When Rb2NiP2 [Pnma] is calculated with DFT (r2SCAN), the E_f is -0.55 eV per atom. When CaBi2I4 [P21/m] is calculated with r2SCAN+rVV10, the E_f is -0.96 eV per atom. When Cs2Ni3Se4 [Fmmm] is calculated with DFT (PBE), the E_f is -0.66 eV per atom. We ran r2SCAN+U on LiFe4CrO8 [C2/m] and found that its E_f is -1.90 eV per atom. We ran DFT (PBE) on Cs5GdTe4 [P-4m2] and found that its E_f is -1.13 eV per atom. When PrLuSe3 [Cmcm] is calculated with r2SCAN+rVV10, the E_f is -2.18 eV per atom. We ran DFT (r2SCAN) on LiCuZnGa [F-43m] and found that its E_f is -0.22 eV per atom. When BaReO4 [I41/a] is calculated with DFT (r2SCAN), the E_f is -2.35 eV per atom. When Pb5V2O10 [P1] is calculated with DFT (PBE), the E_f is -1.68 eV per atom. We ran r2SCAN+U+rVV10 on CrWCl6 [Pmma] and found that its E_f is -1.21 eV per atom. We ran DFT (r2SCAN) on A15 V3Sn (non-spin-polarized) and found that its E_f is -0.10 eV per atom. Experiment gives V3Sn (cubic, Pm-3n) a formation enthalpy of -66.9 kJ/mol (298 K). When TaCoIr6 [Fm-3m] is calculated with DFT (r2SCAN), the E_f is -0.30 eV per atom. We ran r2SCAN+rVV10 on NaLiZnS2 [P3m1] and found that its E_f is -1.25 eV per atom. We ran DFT (PBE) on BaPdTe [P63mc] and found that its E_f is -1.09 eV per atom. We ran DFT (PBE) on SmZrF7 [P21] and found that its E_f is -3.91 eV per atom. We ran DFT (r2SCAN) on ThIrSn [P-62m] and found that its E_f is -0.97 eV per atom.